The (001) surface of Ta2Ru (I4/mmm) (19.3 Å film) was studied in HSE06 hybrid DFT (remark: doubtful: it includes the strain energy of another functional's geometry), where its surface energy equals 4.12 J/m2.
Within DFT (PBEsol), the (100) surface of HgZn2SSe2 (I-4m2) (8.0 Å film) is found to have a surface energy of 0.33 J/m2.